Simulation summary

Sc2RhIn (#123) / r2SCAN / cell volume per atom 19.6 Å³/atom
Cs3TaO4 (#215) / PBE0 / cell volume per atom 27.7 Å³/atom